Calculated properties

1. Zn/W co-doped zinc-blende AlN (25% Zn and 8.33% W, as fractions of cation sites), σ = 0, single SQS configuration, Al$_{32}$Zn$_{12}$W$_{4}$N$_{48}$: PBEsol (remark: the same calculation in HSE06 missed its lab check) calculated energy gap (counting any defect levels) 0.95 eV
2. amorphous InGaZnO_x (In/Ga/Zn molar ratio 3/2/1), H on metal at an O vacancy holding one H (charge -1; with two electrons trapped on metals): r2SCAN (remark: such values missed their lab check, which had only other elements; a learned potential made the glass; most sites may ionize in a larger cell; some sites include a lasting rearrangement of the glass; most sites are probably less stable than at charge +1) absolute ²H quadrupole coupling constant C_Q, averaged over 6 sites 0.059 MHz, minimum magnitude of the ²H quadrupolar coupling constant C_Q over 6 sites 0.023 MHz, unsigned quadrupolar coupling C_Q of the ²H nucleus, greatest value among 6 sites 0.086 MHz, 1σ dispersion in the magnitude of C_Q (e²qQ/h) for ²H over 6 sites 0.021 MHz
3. Al(111) surface carrying 1.2 adsorbed iodine atoms per nm², with no termination before adsorption, reaction 1/2 I2(g) → I(surface), lateral cell area of 0.83 nm²: RPBE//r2SCAN+rVV10 (remark: r2SCAN+rVV10 missed its lab check) avg. reaction energy, zero to current coverage -1.03 eV
4. amorphous In-Ga-Zn oxide (In:Ga:Zn = 3:1:2), In atom (with a share of the trapped electrons; neighbours O at 2.15, 2.20, 2.24, 2.25 and 2.27 Å; nearest metal In at 3.13 Å; 1.78 Å from the defect) at an O vacancy (charge 0; the missing O was bonded to 3 In; nearest metals In at 1.8 Å, In at 1.8 Å, In at 2.1 Å, Ga at 3.6 Å and Zn at 3.7 Å): r2SCAN ΔSCF (remark: not checked against measurements; a learned potential made the glass) In 3d core-level binding energy shift relative to the In average in the defect-free film -0.08 eV
5. palladium silicide Pd$_{2}$Si (P$\bar{6}$2m), freestanding 0.32-nm-thick (11$\bar{2}$0)-oriented thin film, asymmetric slab of 5 atomic layers, Pd-terminated top surface cut 0.44 Å above the next Pd plane, T = 300 K, transport along [0001]: RPBE on rescaled r2SCAN geometries (remark: not checked against measurements) ballistic conductance divided by width (G$_{b}$/W) 2.09 G₀/nm, ballistic Landauer conductance per cross-sectional area G/A 0.492 ×10¹⁵ S/m², ballistic conductance per unit area relative to bulk 1.04, (σ/τ)/(σ/τ)_bulk at equal constant τ 0.570
6. clean Ru(0001), MoO2Cl2 adsorbed on a full inhibitor layer of bis(dimethylamino)dimethylsilane (bound by SiMe2(NMe2)2 → SiC6H17N2* + ½ H2; 1.9 per nm²), less one molecule per cell,, lateral cell area: 1.57 nm²: transition-state theory on optB88-vdW//r2SCAN+rVV10 (remark: not checked against measurements; with estimated vibrations) Arrhenius activation energy for molecular desorption (400 °C) 2.98 eV, log10 k$_{des}$ (k$_{des}$ in s⁻¹) for desorption of the intact molecule at 250 °C -11.3, log10 k$_{des}$ (k$_{des}$ in s⁻¹) for desorption of the intact molecule at 400 °C -4.9, log10 k$_{des}$ (k$_{des}$ in s⁻¹) for desorption of the intact molecule at 550 °C -0.9
7. reaction Cu(iPr-amd)* → Cu(CH3CH(CH2)NC(CH3)NCH(CH3)CH3)* + H* on Al-terminated θ-CuAl2(001) precovered with 21.9 Cu per nm², 1.83 nm² cell, iPr-amd: N,N'-diisopropylacetamidinate: harmonic transition-state theory on rev-vdW-DF2 (remark: this method missed its lab check on clean surfaces' barriers; the surface itself rearranges; the layer rearranges into a lower form than its reference; counts from the reactant's rearranged layer; the top may be too high, as its layer is in a higher form than the reactant's; the layer is metastable; may be too fast, as any rise to the separated fragments isn't counted) base-10 logarithm of the forward reaction rate constant in s⁻¹ at 200 °C 0.6, base-10 logarithm of the forward reaction rate constant in s⁻¹ at 300 °C 2.6, base-10 logarithm of the forward reaction rate constant in s⁻¹ at 400 °C 4.0
8. the reaction Si3H8* + Cl* → SiH3SiH2SiH2* + HCl* on Mo/Si-terminated tetragonal MoSi2(110): rev-vdW-DF2 (remark: not checked against measurements; an adsorbate has partly split; a bond is so stretched that an adsorbate may be little more than its pieces) reaction energy with each species adsorbed separately 1.03 eV
9. gaseous SiBrI2, name: bromodiiodosilyl radical: ωB97M-V//ωB97X-D3(BJ) energy of the relaxed cation relative to the cation at the neutral geometry -0.95 eV, ΔE for anion relaxation from the neutral equilibrium structure -0.93 eV
10. YAG (Y$_{3}$Al$_{5}$O$_{12}$), silicon incorporated on the aluminum sublattice (Si$_{Al}$), Wyckoff position 24d, coordinated by 4 O at an average distance of 1.77 Å: r2SCAN (remark: this charge state isn't settled) nearest-neighbour Si–O distance, charge state 0 1.64 Å, Si off-site displacement, q = 0 0.01 Å
11. AlF* on Mo(110): RPBE//rev-vdW-DF2 (remark: the same calculation in rev-vdW-DF2 missed its lab check on binding energies) harmonic-oscillator adsorption free energy at 10 Pa, 200 °C -1.15 eV, harmonic-oscillator adsorption free energy at 10 Pa, 300 °C -0.93 eV, harmonic-oscillator adsorption free energy at 10 Pa, 400 °C -0.71 eV
12. clean W(110), reaction C4H7O* → C3H7* + CO* at a full inhibitor layer of butanoic acid (bound by nPrCOOH → C4H7O* + O* + ½ H2; 4.0 per nm²), lateral cell area: 1.48 nm²: optB88-vdW//r2SCAN+rVV10 (remark: r2SCAN+rVV10 missed its lab check on layers' densities and losses; the products may lie far above their lowest places) ΔE$_{rxn}$ (adsorbed products) 1.65 eV
13. (2×1)-reconstructed Si(100) carrying one Br on every dimer atom, etch step (*Si)SiBr3 → *SiBr + SiBr2(g) (SiBr2 leaving; once the site has reacted with 2 HBr), lateral cell area of 1.18 nm²: r2SCAN+rVV10 (remark: includes the strain of a crowded layer) length of the newly formed Si-Br bond in the product 2.26 Å
14. clean Cu(111), reaction Ru(dmbd)(CO)3 → Ru(dmbd)(CO)2* + CO* (Ru(dmbd)(CO)3 = tricarbonyl(2,3-dimethylbutadiene)ruthenium) at a full inhibitor layer of butanethiol (bound by BuSH → C4H9S* + ½ H2; 6.1 per nm²), less one molecule per cell,, cell footprint 1.48 nm², gas pressure set to 10 Pa: transition-state theory on r2SCAN+rVV10 (remark: not checked against measurements; a higher saddle may lie on the way; from a constrained structure, not a true saddle; the inhibitors move aside, over an unknown barrier; the product can fall back, so it assumes a further step that takes 1 s; the top may be a constrained point on the way into the layer; with estimated vibrations) log10 of the net rate per site in s⁻¹ at 150 °C, ignoring competing reactions -28.5, log10 of the net rate per site in s⁻¹ at 250 °C, ignoring competing reactions -25.1, log10 of the net rate per site in s⁻¹ at 350 °C, ignoring competing reactions -23.7
15. vapor-phase conversion of RhCl(PF3)2 and AlI3 into RhI(PF3)2 and AlClI2 by exchange of ligands: ωB97X-D3(BJ) ΔS$_{rxn}$ at 298 K and 1 bar 5.6 J/(mol K), zero-point vibrational energy contribution to the heat of reaction 0.1 kJ mol⁻¹
16. TiAl intermetallic (P4/mmm), 1/2[1$\bar{1}$0](111) slip, compressed by 3% perpendicular to the plane, with the work term for that constant stress included: r2SCAN (remark: not checked against measurements) peak restoring shear stress from the GSFE curve, normal-only relaxation 14.21 GPa